DFT results

| Compound | Space group | Functional | Remark | Formation enthalpy [eV/atom] | measured |
|---|---|---|---|---|---|
| Bi4 Ge1 S7 | No. 8 | LDA | doubtful: it includes the strain energy of another functional's geometry | -0.5 | - |
| silica | No. 141 | RPA@r2SCAN | - | -2.9 | SiO2 (cristobalite): formation enthalpy -909.5 kJ/mol, or -3.142 eV/atom (298 K, marked uncertain) |